{"formula": "MgZn3O4", "sg": "P-43m", "xc": "r²SCAN", "shear modulus [GPa]": 43, "Young's modulus [GPa]": 118}
{"formula": "GaTiO3", "sg": "P1", "xc": "r2SCAN+U", "formation energy [eV per atom]": -2.63}
{"formula": "Ag1 I12 K5 Pb3", "sg": "Pm", "xc": "HSEsol", "computed band gap [eV]": 3.46}
{"formula": "Fe2 Ru8 Si3 Sn2 Ti5", "sg": "C2/m", "xc": "r2SCAN+rVV10, at 300 K with vibrations", "volume at 300 K with vibrations by r2SCAN [Å³ per atom]": 13.71}
{"formula": "B9 C2 N9", "sg": "Pm", "xc": "r²SCAN", "formation energy [eV per atom]": -1.20}
{"formula": "Ag1 Cu1 Mg1 Se1 Si1 Te3", "sg": "Pc", "xc": "HSE", "computed least direct gap [eV]": 2.07}
{"formula": "Ge4 La1 Ni6", "sg": "P-6m2", "xc": "r²SCAN", "shear modulus [GPa]": 57, "Young's modulus [GPa]": 152}
{"formula": "In1 Ni1 Rh1 Sc1", "sg": "F-43m", "xc": "r²SCAN", "magnetic moment [μB per atom]": 0.00}
{"formula": "Y2Bi12PtRuO24", "sg": "R-3", "xc": "r²SCAN", "shear modulus [GPa]": 31, "Young's modulus [GPa]": 80}
{"formula": "Li1 N27 V26", "sg": "P-6m2", "xc": "r²SCAN", "formation energy [eV per atom]": -1.31}
{"formula": "Ag2 Ni3 Pt4 Rh2", "sg": "R-3m", "xc": "r²SCAN", "remark": "the magnetic order is undecided", "magnetic moment [μB per atom]": 0.10}
{"formula": "I18 Pb8 Ru1 Tb18", "sg": "P-3m1", "xc": "r2SCAN+rVV10", "bulk modulus [GPa]": 26}
{"formula": "As2 Mg4 O1", "sg": "Pnma", "xc": "r2SCAN+rVV10", "volume [Å³ per atom]": 20.2}
{"formula": "Co3 Fe1", "sg": "Fm-3m", "case": "dilute limit of Cu doping", "xc": "r²SCAN", "heat of solution of Cu [eV]": 0.22, "heat of solution of Cu at saturation [eV]": 0.22, "change of volume by one atom of Cu [Å³]": -0.2, "excess of the heat at saturation over that from the element [eV]": 0.00}
{"formula": "Bi1 La3 O3", "sg": "C2/m", "case": "(10-2) surface plane", "xc": "r²SCAN", "surface energy [J/m²]": 0.73}
{"formula": "Al2 C3 Mg1 Si1", "sg": "Pmmn", "xc": "r²SCAN", "magnetic moment [μB per atom]": 0.00}